1. SrMnCO₂ in Pmmm, no. 47: PBEsol formation energy -1.1 eV/atom